First-principles data

formula	system	functional	mean Bader charge on Sr atoms [e]	mean Bader charge on Zr atoms [e]	mean Bader charge on O atoms [e]
strontium-doped ZrO<sub>2</sub> in the polar Pca2_1 phase, Sr on 3.12% of cation sites with compensating V_O on 1.56% of O sites	ε<sub>xx</sub> = ε<sub>yy</sub> = -1% referred to the polar phase's (001) plane, this phase's own lowest-energy orientation, one SQS realization, Zr<sub>31</sub>SrO<sub>63</sub>	r²SCAN+rVV10	1.59	2.68	-1.35